MVS gives W3V [Cmcm] (on the lattice of Nb3V) a density of electronic states g(E) within roughly 0.2 eV on either side of the Fermi level of 0.400 states/eV per atom. DFT (PBEsol) gives the Mn-Mo compound Mn₃Mo [Immm] (under biaxial strain of -2.4% in the (001) plane) a density of electronic states g(E) within roughly 0.2 eV on either side of the Fermi level of 1.519 states/eV per atom, an average vF of 2.274 10⁵ m/s, a spin polarization ratio near the Fermi energy of 50.14 %, a highest spin magnetic moment among all atomic sites of 1.418 Bohr magnetons, a strain energy Es of 16.99 meV per atom and a mean in-plane stress (negative in compression) of -9.448 GPa. DFT (PBEsol) gives hafnium titanium carbide (HfTi₂C) [Cmmm] a density of electronic states g(E) within roughly 0.2 eV on either side of the Fermi level of 0.795 states/eV per atom, an average vF of 2.843 10⁵ m/s, a GH of 72.40 GPa, a polycrystalline Young's modulus (Hill) of 184.7 GPa, an isotropically averaged Drude plasma energy of 3.849 eV and a directionally averaged resistivity–mean free path product of 11.68 10⁻¹⁶ Ω m². DFT (LDA) gives the Zr-W-Pt compound Zr₆WPt [I4/mmm] (under 1.5 GPa) a density of electronic states g(E) within roughly 0.2 eV on either side of the Fermi level of 1.137 states/eV per atom. DFT (r2SCAN) gives Pd2AuCu3 [P4/mmm] a density of electronic states g(E) within roughly 0.2 eV on either side of the Fermi level of 0.259 states/eV per atom, an isotropically averaged Drude plasma energy of 5.849 eV, an ωp (basal plane) of 5.875 eV, a bare c-axis plasma frequency ωp,c of 5.795 eV, a directionally averaged resistivity–mean free path product of 12.96 10⁻¹⁶ Ω m² and a basal-plane resistivity scaling figure of merit (ρ0λ) of 12.34 10⁻¹⁶ Ω m². hybrid DFT (HSE06) predicts that Ga₂AlN₂P [P3m1] (under biaxial strain of -1% in the (112̄0) plane) has a density of electronic states g(E) within roughly 0.2 eV on either side of the Fermi level of 0.036 states/eV per atom. DFT (LDA) gives Pt [Im3̄m] a density of electronic states g(E) within roughly 0.2 eV on either side of the Fermi level of 0.941 states/eV per atom, an average vF of 6.900 10⁵ m/s and a structural energy difference ΔE relative to the fcc phase of 119.0 meV per atom. AM05 gives InBSb₂ [P4̄m2] (-1% uniaxial strain parallel to [100]) a density of electronic states g(E) within roughly 0.2 eV on either side of the Fermi level of 0.129 states/eV per atom. DFT (PBEsol) predicts that Lu2ZrN3 [P-3m1] (on the lattice of Y2ZrN3) has a density of electronic states g(E) within roughly 0.2 eV on either side of the Fermi level of 0.182 states/eV per atom, an isotropically averaged Drude plasma energy of 4.613 eV, an ωp (basal plane) of 5.138 eV, a bare c-axis plasma frequency ωp,c of 3.324 eV, a directionally averaged resistivity–mean free path product of 18.52 10⁻¹⁶ Ω m² and a basal-plane resistivity scaling figure of merit (ρ0λ) of 15.09 10⁻¹⁶ Ω m². DFT (LDA) gives Ti3Rh2Pt [P4/mmm] a density of electronic states g(E) within roughly 0.2 eV on either side of the Fermi level of 1.166 states/eV per atom. rSCAN gives molybdenum gallium boride (MoGaB₄) [P6/mmm] a density of electronic states g(E) within roughly 0.2 eV on either side of the Fermi level of 0.362 states/eV per atom. r2SCAN+D3(BJ) predicts that Pt3TeSSe4 [P3m1] has a density of electronic states g(E) within roughly 0.2 eV on either side of the Fermi level of 0.203 states/eV per atom. MN12-L gives strontium copper germanide (SrCuGe) [P6₃/mmc] a density of electronic states g(E) within roughly 0.2 eV on either side of the Fermi level of 0.807 states/eV per atom. hybrid DFT (HSE06) predicts that YZr2Al6 [P6/mmm] has a density of electronic states g(E) within roughly 0.2 eV on either side of the Fermi level of 0.281 states/eV per atom, a GH of 81.08 GPa, a polycrystalline Young's modulus (Hill) of 192.6 GPa, an elastic tensor component C11 of 213.4 GPa, an elastic tensor component C12 of 53.08 GPa and an elastic tensor component C13 of 56.47 GPa. DFT (PBEsol) gives Zr₂Hf₂CoIrSi₄ [C222] (at the lattice parameters of Zr₂Ta₂CoIrSi₄) a density of electronic states g(E) within roughly 0.2 eV on either side of the Fermi level of 0.649 states/eV per atom, a spin polarization ratio near the Fermi energy of -3.74 % and a highest spin magnetic moment among all atomic sites of 0.642 Bohr magnetons. OFR2 gives molybdenum chromium boride (MoCrB₂) [Amm2] a density of electronic states g(E) within roughly 0.2 eV on either side of the Fermi level of 0.560 states/eV per atom and an average vF of 4.152 10⁵ m/s. r2SCAN+D3(BJ)-ATM gives tantalum tungsten molybdenum arsenide (TaWMoAs₃) [R3] (at the lattice parameters of TaWMoP₃) a density of electronic states g(E) within roughly 0.2 eV on either side of the Fermi level of 0.469 states/eV per atom. N12 gives strontium iridium germanide (SrIrGe₃) [I4mm] (at the lattice parameters of SrNiGe₃) a density of electronic states g(E) within roughly 0.2 eV on either side of the Fermi level of 0.321 states/eV per atom. DFT (r2SCAN) predicts that the Co-Ag-Cu compound CoAg₂Cu [P4/mmm] has a density of electronic states g(E) within roughly 0.2 eV on either side of the Fermi level of 0.398 states/eV per atom, an average vF of 5.744 10⁵ m/s, a spin polarization ratio near the Fermi energy of -31.22 % and a highest spin magnetic moment among all atomic sites of 2.096 Bohr magnetons. vdW-DF3-opt2 gives L1₂-ordered Pt₃Ag (under biaxial strain of +2.4% in the (001) plane) a density of electronic states g(E) within roughly 0.2 eV on either side of the Fermi level of 0.931 states/eV per atom, an average vF of 4.122 10⁵ m/s and a mean in-plane stress (negative in compression) of 3.485 GPa. r2SCAN+SOC gives Mn2W [C2/m] a density of electronic states g(E) within roughly 0.2 eV on either side of the Fermi level of 0.753 states/eV per atom, a highest spin magnetic moment among all atomic sites of 2.795 Bohr magnetons and a largest magnitude of the atomic orbital moment μL of 0.018 Bohr magnetons. MS0 gives BaLa2Zn2 [Cmmm] a density of electronic states g(E) within roughly 0.2 eV on either side of the Fermi level of 1.327 states/eV per atom. BEEF-vdW predicts that W₂Nb₂CN₃ [Amm2] (at the lattice parameters of Ta₂Nb₂CN₃) has a density of electronic states g(E) within roughly 0.2 eV on either side of the Fermi level of 0.291 states/eV per atom. WC predicts that the Ni-Pt-Sn compound NiPtSn₂ [P3̄m1] has a density of electronic states g(E) within roughly 0.2 eV on either side of the Fermi level of 0.440 states/eV per atom and an average vF of 8.126 10⁵ m/s.